DFT results

* w-AlN, (C_N + Ti_Al) complex, charge -1, spin 1/2, about Cs symmetry, nucleus: Al with 4 N at 1.87 to 1.90 Å, 3.03 Å from the atom with the most spin, mean of 2 alike: DD-PBE0 on HSE06 geometries ²⁷Al quadrupolar coupling constant 1.38 MHz, net spin within the atom's Voronoi cell 0.004 electrons
* sapphire (Al₂O₃), (Y_Al + Oᵢ) complex, charge +1, spin 1/2, about C1 symmetry, nucleus: Al with 6 O at 1.77 to 1.96 Å, 1.79 Å from the atom with the most spin: DFT-HSE06 ²⁷Al quadrupolar coupling constant -9.47 MHz, electric field gradient asymmetry parameter 0.28, net spin within the atom's Voronoi cell -0.004 electrons, Ns↑ − Ns↓ in the atom's PAW sphere -0.002 electrons, PAW-sphere p spin population of the atom -0.003 electrons
* quartz-type GeO₂, (Al_Ge + Al_Ge) complex, charge -1, spin 1/2, about C1 symmetry, nucleus: Al with 4 O at 1.72 to 1.83 Å, part of the defect, 1.83 Å from the atom with the most spin, mean of 2 alike: r²SCAN on HSE06 geometries ²⁷Al quadrupolar coupling constant 9.12 MHz, net spin within the atom's Voronoi cell -0.008 electrons
* HfO2 in Pca21, Al on Hf's site next to Al on Hf's site, charge -1, spin 1/2, about C1 symmetry, nucleus: Al with 5 O at 1.87 to 2.18 Å, part of the defect, 2.73 Å from the atom with the most spin: DFT-HSE06 (remark: this charge is never the stable one; the electron may be partly the host's own) ²⁷Al quadrupolar coupling constant 6.52 MHz, electric field gradient asymmetry parameter 0.25, net spin within the atom's Voronoi cell -0.001 electrons, Ns↑ − Ns↓ in the atom's PAW sphere -0.001 electrons, PAW-sphere p spin population of the atom -0.001 electrons
* 4H-SiC in P6₃mc, no. 186, (Al_Si + Mg_Si) complex, 4H polytype, charge -1, spin 1, on the hexagonal site of Si and the quasi-cubic site of Si, about Cs symmetry, nucleus: Al with 4 C at 1.96 to 1.99 Å, part of the defect, 1.96 Å from the atom with the most spin: PBEsol on HSE06 geometries ²⁷Al quadrupolar coupling constant 4.73 MHz, net spin within the atom's Voronoi cell 0.015 electrons
* diamond cubic Si in Fd3̄m, no. 227, (Al_Si + Se_Si) complex, charge 0, spin 1/2, about C3v symmetry, nucleus: Al with 3 Si at 2.41 Å and 1 Se at 2.55 Å, part of the defect, 4.04 Å from the atom with the most spin: DD-PBE0 on HSE06 geometries (remark: probably depends on the cell's size) ²⁷Al quadrupolar coupling constant 18.7 MHz, net spin within the atom's Voronoi cell 0.024 electrons
* Si2N2O in Cmc21, Al on Si's site next to B on Si's site, charge -1, spin 1/2, about C1 symmetry, nucleus: Al with 1 O at 1.71 Å and 3 N at 1.80 to 1.90 Å, part of the defect, 1.9 Å from the atom with the most spin: PBEsol on HSE06 geometries (remark: the sign means little, as η is near 1) ²⁷Al quadrupolar coupling constant 4.48 MHz
* baddeleyite (ZrO₂), (Al_Zr + C_O) complex, charge 0, spin 1/2, on the O site with 3 Zr at a mean 2.09 Å, about C1 symmetry, nucleus: Al with 3 O at 1.78 to 1.89 Å and 1 C at 1.95 Å, part of the defect, 1.95 Å from the atom with the most spin: DD-PBE0 on HSE06 geometries (remark: this charge is never the stable one) ²⁷Al quadrupolar coupling constant -14.5 MHz, net spin within the atom's Voronoi cell 0.006 electrons